Calculated properties

Compound	Case	Theory	Remark	Result
a Ga vacancy near the interface of Al2SiO5 on GaN(0001)	6.1 Å into the GaN from interface 1, the Ga face, (0001), of GaN against Al2SiO5, at a site bonded to 4 N	DFT-r2SCAN	one site in one model; the same calculation in HSE06 missed its lab check	effective correlation energy U (charge -1) 0.39 eV; effective correlation energy U (charge -2) 0.41 eV
gallium on the aluminum site near the Al₂O₃/Al₀.₂₅Ga₀.₇₅N(0001) interface	Al₀.₂₅Ga₀.₇₅N(0001)/a-Al₂O₃, Ga face, interface 1, 1.7 Å into a-Al₂O₃, site coordinated by 5 O	DFT-HSE06	one site in one model; this method missed its lab check	effective correlation energy U (charge -1) -1.07 eV
near-interface Si vacancy in SiO₂/Si₀.₇₅Ge₀.₂₅(001) with the Si₀.₇₅Ge₀.₂₅ strained to match Si	d_int = 7.8 Å in Si₀.₇₅Ge₀.₂₅ (interface #1), 1NN shell: 1 Ge, 3 Si	HISS	one site in one model; the same calculation in HSE06 missed its lab check	effective correlation energy U (charge +1) 0.36 eV; effective correlation energy U (charge 0) 0.53 eV; effective correlation energy U (charge -1) 0.42 eV
Ga_As substitutional defect near the Al₂O₃/In₀.₅Ga₀.₅As(001) interface (cation-terminated In₀.₅Ga₀.₅As face)	0.7 Å in from the Al₂O₃-covered, cation-terminated bottom (001) surface of In₀.₅Ga₀.₅As, interface 2, site coordinated to 2 Ga and 2 In	DFT-HSE06	one site in one model; includes a wider rearrangement of the stack; the defect moves or rebonds away from this site; not converged with the cell's size; its depth differs with its charge; this method missed its lab check	effective correlation energy U (charge 0) 0.67 eV
O at an interstitial site near the interface between (112̄0)-oriented 4H-SiC and its SiO₂ overlayer	0.4 Å past interface 2 into the amorphous SiO₂, for q = 0 bound to 1 C + 2 Si, for q = -2 bound to 2 Si	TASK	one site in one model; its rebonding leaves an atom further out short of a bond; its depth differs with its charge; the same calculation in HSE06 missed its lab check	effective correlation energy U (charge -1) 0.41 eV
Ga vacancy near the Si₃N₄ interface on both polar faces of Al₀.₂₅Ga₀.₇₅N	5.8 Å from interface 1 toward the Al₀.₂₅Ga₀.₇₅N bulk, metal-polar (0001) Al₀.₂₅Ga₀.₇₅N/Si₃N₄ boundary, bonds to 4 N	DFT-r2SCAN	one site in one model; the defect moves or rebonds away from this site; the same calculation in HSE06 missed its lab check	effective correlation energy U (charge +2) -0.15 eV; effective correlation energy U (charge +1) -0.36 eV; effective correlation energy U (charge 0) 1.04 eV
vacant N site near the interface of Si₃N₄ on both polar faces of GaN	GaN(0001̄)/a-Si₃N₄, N face, interface 2, 2.2 Å into a-Si₃N₄, site coordinated by 3 Si	DFT-HSE06	one site in one model; a nearby site is lower; a lower state of another sort isn't counted; its rebonding leaves an atom further out short of a bond; not converged with the cell's size; this method missed its lab check	effective correlation energy U (charge +2) -0.60 eV
interstitial H near the interface of SiO2 on the polar faces of Al0.25Ga0.75N	1.5 Å into the amorphous SiO2 from interface 1, the metal face, (0001), of Al0.25Ga0.75N against SiO2, bonded to 1 O at charge +1, bonded to 1 Ga at charge -1	HISS	one site in one model; the H stays a proton, with its electrons on the stack's own atoms; the same calculation in HSE06 missed its lab check	effective correlation energy U (charge 0) -1.81 eV
near-interface W vacancy in the amorphous HfO₂/monolayer WS₂ stack	z = 3.1 Å into the ML WS₂ from interface 2, site with 6 S nearest neighbours	TASK	one site in one model; the carrier is trapped on other atoms nearby; not converged with the cell's size; the same calculation in HSE06 missed its lab check	effective correlation energy U (charge +1) -0.55 eV; effective correlation energy U (charge 0) 0.58 eV; effective correlation energy U (charge -3) 0.62 eV
missing N atom near the interface of a SiO₂ film on GaN(11̄00)	1.7 Å into the GaN from interface 1, site bonded to 4 Ga	HISS	one site in one model; the defect moves or rebonds away from this site; its rebonding leaves an atom further out short of a bond; the same calculation in HSE06 missed its lab check	effective correlation energy U (charge +1) 4.03 eV
a Si vacancy near the interface of SiO2 on Si0.5Ge0.5(001) strained to Si	7.9 Å into the Si0.5Ge0.5 from interface 1, at a site bonded to 2 Ge + 2 Si	TASK	one site in one model; the same calculation in HSE06 missed its lab check	effective correlation energy U (charge -1) 0.21 eV
interstitial O near the interface of amorphous Al2O3 on amorphous InGaZn4O7	0.1 Å into the amorphous Al2O3 from interface 1, bonded to 2 O at charge +2, bonded to 2 Al + 3 Zn at charge -2	HISS	one site in one model; the defect moves or rebonds away from this site; not converged with the cell's size; its depth differs with its charge; the same calculation in HSE06 missed its lab check	effective correlation energy U (charge 0) 1.14 eV
interstitial O in the SiO₂/Si(001) interface region	0.4 Å into the Si from interface 1, bonded to 2 Si at charge +2, bonded to 2 Si at charge -2	DFT-HSE06	one site in one model; includes a wider rearrangement of the stack; the defect moves or rebonds away from this site; its depth differs with its charge; this method missed its lab check	effective correlation energy U (charge +1) -2.49 eV
O vacancy near the interface of Hf₀.₅Zr₀.₅O₂/SiO₂ on Si(001)	interface 4 between the lower (001) face of Si and amorphous SiO₂, 2.2 Å into the SiO₂, 2 Si nearest neighbours	HISS	one site in one model; a nearby site is lower; a lower state of another sort isn't counted; the same calculation in HSE06 missed its lab check	effective correlation energy U (charge +1) 0.46 eV
oxygen on the nitrogen site near the SiO₂/Si₃N₄ interface	3-coordinated site (all Si) in amorphous Si₃N₄, 0.5 Å away from interface 2	HISS	one site in one model; the same calculation in HSE06 missed its lab check	effective correlation energy U (charge 0) 0.62 eV
V_Si near the Al₂O₃/Si(001) interface	0.4 Å into the Si from interface 2, the lower (001) face of Si against Al2O3, at a site bonded to 2 O + 2 Si	DFT-HSE06	one site in one model; includes a wider rearrangement of the stack; not converged with the cell's size; this method missed its lab check	effective correlation energy U (charge -1) 0.33 eV